1. cubic O7 V2 Y2 (Fd-3m), In replacing vanadium (In<sub>V</sub>), 1 in every 8 substituted: HSE06 net spin moment of the cell 6 μB, largest spin moment on one atom 0.877 μB
2. orthorhombic ordered In<sub>0.875</sub>Al<sub>0.125</sub>P<sub>0.125</sub>As<sub>0.875</sub> (Pmm2), neutral As vacancy defect (Vac<sub>As</sub>) (site 2 of 7), simulation box of 32 atoms: MS1 (remark: doubtful) net spin moment of the cell 0.372 μB, largest spin moment on one atom 0.039 μB
3. BiTaO4 (P-1), Pt substituting for Bi (site 2 of 2), 1 in 4: revTPSS net spin moment of the cell 1 μB, largest spin moment on one atom 0.491 μB
4. In5GaP5As (P3m1), neutral Ga vacancy, 48-atom cell: r2SCAN (remark: doubtful: the moment doesn't fit the electron count, so bands are partly filled on this k-mesh) net spin moment of the cell 1.667 μB, largest spin moment on one atom 0.356 μB
5. trigonal Pt2 S8 Sn1 Zr1 (P3m1), neutral Li interstitial (Li<sub>i</sub>), simulation box of 36 atoms: revTPSS (remark: doubtful) net spin moment of the cell 0.250 μB, largest spin moment on one atom 0.039 μB
6. rhombohedral Ag1 Br6 Ca2 Na1 (R3), In replacing Ca (In<sub>Ca</sub>) (site 1 of 2), 1 in every 6 substituted: PBEsol net spin moment of the cell 1 μB, largest spin moment on one atom 0.339 μB
7. KSO4 (P-1), F substituting for O (site 4 of 4), 1 in 16: LDA net spin moment of the cell 1 μB, largest spin moment on one atom 0.383 μB
8. trigonal Mo1 Se2 Ta1 Te2 (P3m1), Sb replacing Te (Sb<sub>Te</sub>) (site 1 of 4), 1 in every 12 substituted: rVV10 (remark: doubtful) net spin moment of the cell 0.787 μB, largest spin moment on one atom 0.145 μB
9. cubic N2 Si1 (Pa-3), B replacing N (B<sub>N</sub>), 1 in every 16 substituted: LDA (remark: doubtful: the moment doesn't fit the electron count, so bands are partly filled on this k-mesh) net spin moment of the cell 1.772 μB, largest spin moment on one atom 0.521 μB
10. pseudobrookite-type aluminum titanate, Mo replacing Ti (Mo<sub>Ti</sub>), 1 in every 6 substituted: r2SCAN net spin moment of the cell 2 μB
11. Mg3Pb3P2TeO14 (P321), Si substituting for P, 1 in 4: TM net spin moment of the cell 0.994 μB, largest spin moment on one atom 0.118 μB
12. CuIn2Se3Cl (P1), neutral In vacancy (site 2 of 2), 35-atom cell: r2SCAN+rVV10 net spin moment of the cell 1 μB, largest spin moment on one atom 0.268 μB
13. tetragonal Bi1 Mn1 Na1 (P4/nmm), Sn replacing Bi (Sn<sub>Bi</sub>), 1 in every 8 substituted: HSE06 (remark: doubtful) net spin moment of the cell 0.500 μB, largest spin moment on one atom 4.311 μB
14. monoclinic Mn2 O3 Ra1 (C2/m), Cr replacing Mn (Cr<sub>Mn</sub>), 1 in every 12 substituted: r2SCAN+rVV10 net spin moment of the cell 1 μB, largest spin moment on one atom 4.121 μB
15. In2AlPAs2 (P3m1), neutral P vacancy (next to 3 Al and 1 In), 48-atom cell: r2SCAN+D3(BJ)-ATM (remark: doubtful: the moment doesn't fit the electron count, so bands are partly filled on this k-mesh) net spin moment of the cell 0.778 μB, largest spin moment on one atom 0.071 μB
16. monoclinic ordered Sc<sub>0.5</sub>Ga<sub>0.25</sub>Al<sub>0.25</sub>N (Pm), neutral Sc vacancy defect (Vac<sub>Sc</sub>) (site 1 of 2), simulation box of 32 atoms: PBEsol (remark: doubtful: the run may have ended in a false, metastable or unconverged electronic or spin state) net spin moment of the cell 1 μB, largest spin moment on one atom 0.583 μB
17. chalcopyrite zinc silicon arsenide (I-42d), Hf replacing Zn (Hf<sub>Zn</sub>), 25% Hf substitution: BEEF-vdW (remark: doubtful: the cell isn't fully relaxed) net spin moment of the cell 0.298 μB, largest spin moment on one atom 0.129 μB
18. trigonal Al2 B6 N5 P3 (P3m1), S replacing P (S<sub>P</sub>) (site 1 of 3), 8.33% S substitution: HSE06 (remark: doubtful) net spin moment of the cell 0.500 μB, largest spin moment on one atom 0.013 μB
19. tetragonal Ga1 Mn3 Pt12 (P4/mmm): LDA (remark: doubtful) net spin moment of the cell 12.32 μB
20. Bi2S2Se (Immm), As substituting for Se, 20% As: SCAN+rVV10 net spin moment of the cell 0.998 μB, largest spin moment on one atom 0.355 μB
21. alpha-cristobalite beryllium fluoride (P4<sub>1</sub>2<sub>1</sub>2), O replacing F (O<sub>F</sub>), 1 in every 16 substituted: PBEsol net spin moment of the cell 1 μB, largest spin moment on one atom 0.709 μB
22. Mg2SiO4 (Fd-3m), Bi substituting for Mg, 25% Bi: PBEsol+D3(BJ) (remark: doubtful: the moment doesn't fit the electron count, so bands are partly filled on this k-mesh) net spin moment of the cell 0.782 μB, largest spin moment on one atom 0.332 μB
23. rhombohedral Ca3 O6 Ru1 (R-3), S replacing O (S<sub>O</sub>) (site 2 of 2), 1 in every 24 substituted: PBEsol net spin moment of the cell 8 μB, largest spin moment on one atom 1.226 μB
24. Mo4S5Se2Te, Sb substituting for Se (site 2 of 2) in a sheet, 1 in 8: r2SCAN+rVV10 net spin moment of the cell 1 μB, largest spin moment on one atom 0.210 μB
25. trigonal ordered Ga<sub>0.625</sub>Al<sub>0.375</sub>P<sub>0.375</sub>As<sub>0.625</sub> (P3m1), neutral Al antisite on the P site (Al<sub>P</sub>) (site 2 of 3), simulation box of 48 atoms: r2SCAN+D4 (remark: doubtful: the moment doesn't fit the electron count, so bands are partly filled on this k-mesh) net spin moment of the cell 1.75 μB, largest spin moment on one atom 0.256 μB
26. trigonal Ba1 Cr1 F6 In1 (P3m1), neutral Cr vacancy defect (Vac<sub>Cr</sub>), simulation box of 54 atoms: r2SCAN+rVV10 net spin moment of the cell 18 μB, largest spin moment on one atom 2.588 μB
27. CsCaHF2 (P4/mmm), Sr substituting for Cs, 1 in 8: LDA (remark: doubtful) net spin moment of the cell 0.000 μB, largest spin moment on one atom 0.000 μB
28. M'-yttrium tantalate (P2/c), Ru replacing Ta (Ru<sub>Ta</sub>), 1 in every 4 substituted: r2SCAN net spin moment of the cell 3 μB
29. NiWO4 (P2/c), Cu substituting for Ni, 1 in 4: vdW-DF net spin moment of the cell 5 μB, largest spin moment on one atom 1.478 μB
30. Na2ScSbTe4 (P2/m), Ti substituting for Sb, 1 in 4: r2SCAN+rVV10 net spin moment of the cell 1 μB, largest spin moment on one atom 0.996 μB
31. orthorhombic ordered In<sub>0.75</sub>Al<sub>0.25</sub>P<sub>0.5</sub>Sb<sub>0.5</sub> (Cmm2), neutral P self-interstitial (P<sub>i</sub>), simulation box of 32 atoms: r2SCAN+rVV10 net spin moment of the cell 1 μB, largest spin moment on one atom 0.182 μB
32. rhombohedral Ca1 H1 Sb1 Zn1 (R3m), Sn replacing Sb (Sn<sub>Sb</sub>), 12.5% Sn substitution: vdW-DF-cx (remark: doubtful) net spin moment of the cell 0.287 μB, largest spin moment on one atom 0.073 μB